Calculated properties

reaction [Cu(C3H4N2)(OH)] + C3H3N2⁻ ⇌ [Cu(C3H3N2)2]⁻ + H2O in aqueous solution, ligand, in any protonation state: imidazole by PBE0-D3(BJ)/SMD//B3LYP-D4 with 12 explicit outer waters (remark: the same calculation in ωB97M-V/SMD missed its lab check; the method's mean absolute error on like measurements is 2.2 log units) => lg K for complex formation at 25 °C 4.2
aqueous equilibrium [Au(H2O)2]⁺ + C3H2O4²⁻ ⇌ [Au(C3H3O4)(OH)]⁻ + H2O, ligand, in any protonation state: malonate by LC-ωPBE-D3(BJ)/SMD//B3LYP-D4 with no outer waters (remark: the same calculation in ωB97M-V/SMD missed its lab check; the method's mean absolute error on like measurements is 8.8 log units) => lg K for complex formation at 25 °C 13.5
the aqueous equilibrium [Ga(H2O)6]³⁺ + C3H4N2 ⇌ [Ga(C3H4N2)(H2O)5]³⁺ + H2O, ligand, in any protonation state: pyrazole by LC-ωPBE-D3(BJ)/SMD//B3LYP-D4 with no outer waters (remark: the same calculation in ωB97M-V/SMD missed its lab check; the method's mean absolute error on like measurements is 8.8 log units) => lg K for complex formation at 25 °C 4.5
the aqueous equilibrium [MoF5(H2O)]²⁻ + F⁻ ⇌ [MoF6]³⁻ + H2O by ωB97M-V/C-PCM//B3LYP-D4 with no outer waters (remark: the same calculation in ωB97M-V/SMD missed its lab check) => lg K for complex formation at 25 °C 7.5